Simulation summary

| Compound | Space group | System | Functional | Remark | Result | experiment |
|---|---|---|---|---|---|---|
| OH on S's site in free-standing monolayer MoSSe (Janus 2H) | - | - | HSE | depends on the cell's size; such values missed their lab check | ε(0/−1) − E_v 2.18 eV; E_c − ε(0/−1) -0.08 eV; absolute (0/-1) transition level (vacuum level = 0) -3.88 eV | - |
| beta-SiC | - | zinc-for-silicon substitution, net spin 3 μB at charge +1 and 2 μB at charge 0 | HISS | this method missed its lab check | ε(+1/0) − E_v 0.54 eV; E_c − ε(+1/0) 2.21 eV | - |
| rutile TiO2 | P42/mnm | Ru on Ti's site, net spin 1 μB at charge +3 and 2 μB at charge +2 | HISS | depends on the cell's size; the host itself traps this carrier about as well; this method missed its lab check | ε(+3/+2) − E_v 0.41 eV; E_c − ε(+3/+2) 3.75 eV | - |
| Si | - | substitutional aluminum atom complexed with a substitutional gallium atom, net spin 1 μB at charge -1 and 0 μB at charge -2 | r²SCAN | the pair isn't bound at some charges; this method missed its lab check | ε(−1/−2) − E_v 0.73 eV; E_c − ε(−1/−2) 0.04 eV | - |
| monoclinic Al7BN8 | #8 | interstitial nickel atom, an ordered alloy | r2SCAN with HSE06 band edges | a lower state may be missing; less sure for a partly filled d or f shell; the host's gap may be too narrow | ε(+2/+1) − E_v 0.62 eV; E_c − ε(+2/+1) 4.46 eV; ε(+1/0) − E_v 2.21 eV; E_c − ε(+1/0) 2.88 eV | - |
| tetragonal SrTiO3 | #140 | iridium-for-titanium substitution, net spin 1 μB at charge 0 and 0 μB at charge -1 | HSE | depends on the cell's size; may include a distortion of the host itself | ε(0/−1) − E_v 1.88 eV; E_c − ε(0/−1) 1.48 eV | - |
| MgO | - | osmium-for-magnesium substitution, net spin 1 μB at charge +1 and 0 μB at charge 0 | DD-r2SCAN | - | ε(+1/0) − E_v 4.64 eV; E_c − ε(+1/0) 3.98 eV | - |
| alpha-MoTe2 | - | barium-for-molybdenum substitution | r2SCAN+rVV10 with HSE06 band edges | not converged with the cell's size | ε(−1/−2) − E_v 0.88 eV; E_c − ε(−1/−2) 0.31 eV | - |
| monoclinic ZrO2 | #14 | lanthanum-for-zirconium substitution complexed with an oxygen vacancy, in its lowest form at each charge | r²SCAN | not checked against measurements | ε(+1/0) − E_v 3.16 eV; pressure coefficient of ε(+1/0) − E_V 1 meV/GPa; pressure coefficient of the (+1/0) transition level relative to the conduction band, as depth below the CBM 0 meV/GPa | - |
| MgZnSe2 | P-4m2 | Ni on Zn's site, an ordered alloy | r2SCAN+rVV10 with HSE06 band edges | less sure for a partly filled d or f shell; the host's gap may be too narrow; this method missed its lab check | ε(+1/0) − E_v 0.42 eV; E_c − ε(+1/0) 2.52 eV; ε(0/−1) − E_v 2.29 eV; E_c − ε(0/−1) 0.65 eV | - |
| cubic ordered Mg0.75Cd0.25Te | #215 | zirconium-for-cadmium substitution, an ordered alloy | DD-RSH-CAM | spin-orbit coupling matters here, and is left out; less sure for a partly filled d or f shell | ε(+2/+1) − E_v 1.20 eV; E_c − ε(+2/+1) 2.15 eV; ε(+1/0) − E_v 2.18 eV; E_c − ε(+1/0) 1.18 eV | - |
| MgAl2O4 spinel | - | interstitial phosphorus atom | DD-RSH-CAM | a lower state may be missing; the guest may have taken a host atom's site; not converged with the cell's size; the host's gap may be too wide; this method missed its lab check | ε(−1/−3) − E_v 6.94 eV; E_c − ε(−1/−3) 2.29 eV | - |
| tetragonal ordered AlSb0.5As0.5 | #115 | molybdenum-for-aluminum substitution, an ordered alloy | HSE | spin-orbit coupling matters here, and is left out; less sure for a partly filled d or f shell | ε(+1/0) − E_v 0.51 eV; E_c − ε(+1/0) 0.83 eV | - |
| rutile MgF2 | #136 | bromine-for-fluorine substitution | G₀W₀@r2SCAN + r2SCAN relaxation energies | the host's gap may be too narrow; not converged with the cell's size; not checked against measurements | ε(+1/0) − E_v 3.98 eV | - |
| sapphire (Al2O3) | - | aluminum self-interstitial, net spin 0 μB at charge +3 and 1 μB at charge +2 | HISS | one charge is never the lowest (negative U); this method missed its lab check | ε(+3/+2) − E_v 7.70 eV; E_c − ε(+3/+2) 1.75 eV | - |
| Cr adatom defect on a suspended 1T-SnS2 monolayer | - | - | HSE | at one charge the adatom has sunk in, nearly as a split interstitial; such values missed their lab check | ε(+2/+1) − E_v 0.53 eV; E_c − ε(+2/+1) 1.99 eV; absolute (+2/+1) transition level (vacuum level = 0) -6.91 eV | - |
| Si2CN4 | Aea2 | interstitial Ti | G₀W₀@r2SCAN + r2SCAN relaxation energies | a lower state may be missing; less sure for a partly filled d or f shell; a charge may not be stable; an unsure finite-size correction; the carriers may be the host's own; the host's gap may be too narrow; not converged with the cell's size; not checked against measurements | ε(−2/−3) − E_v 6.51 eV | - |
| CuAu-ordered Ga0.5Al0.5As | #115 | strontium-for-aluminum substitution, an ordered alloy | r2SCAN with HSE06 band edges + a polaron self-interaction correction | may be too deep; this method missed its lab check | ε(0/−1) − E_v 0.71 eV; E_c − ε(0/−1) 1.13 eV | - |
| GaN | - | calcium-for-gallium substitution complexed with a gallium vacancy, net spin 1 μB at charge -1 and 2 μB at charge -2, in a metastable form at charge -2 | HISS | one charge is never the lowest (negative U); the pair isn't bound at some charges; this method missed its lab check | ε(−1/−2) − E_v 3.55 eV; E_c − ε(−1/−2) 0.51 eV | - |
| GaAs | - | gallium on the arsenic site, in its lowest form at each charge | HSE | the spin is unsure | ε(0/−1) − E_v 0.47 eV; pressure coefficient of ε(0/-1) − E_V -22 meV/GPa; pressure coefficient of the (0/-1) transition level relative to the conduction band, as depth below the CBM 139 meV/GPa | - |
| cubic ordered Ga0.75Al0.25P | #215 | zirconium-for-gallium substitution, an ordered alloy | G₀W₀@r2SCAN + r2SCAN relaxation energies | less sure for a partly filled d or f shell; not converged with the cell's size; not checked against measurements | ε(+1/0) − E_v 1.64 eV | - |
| cubic BAs | - | antimony-for-boron substitution, in its lowest form at each charge | DD-r2SCAN | not checked against measurements | ε(+2/+1) − E_v 0.96 eV; pressure coefficient of ε(+2/+1) − E_V 0 meV/GPa; pressure coefficient of the (+2/+1) transition level relative to the conduction band, as depth below the CBM -6 meV/GPa | - |
| CdTe | - | germanium-for-cadmium substitution | DD-RSH-CAM | spin-orbit coupling matters here, and is left out | ε(+2/+1) − E_v 0.72 eV; E_c − ε(+2/+1) 1.25 eV; ε(+1/0) − E_v 0.98 eV; E_c − ε(+1/0) 0.98 eV | CdTe (F-43m): defect level below the conduction band = 0.95 eV (for Ge, deep donor, Cd site) |
| Mg-for-S substitution in a freestanding 2H-phase WS2 monolayer | - | - | rev-vdW-DF2 | such values missed their lab check | ε(0/−1) − E_v 1.61 eV; E_c − ε(0/−1) 0.25 eV; absolute (0/-1) transition level (vacuum level = 0) -4.32 eV | - |